Simulation summary

With PBEsol, we obtain for Hf2Zr2NbN5 [R-3m] a volume of 11.4 Å³/atom.
With PBEsol, we obtain for ScInO$_{3}$ [R-3, rhombohedral] (biaxially strained by -1% in the (0001) plane) a volume of 12.9 Å³/atom.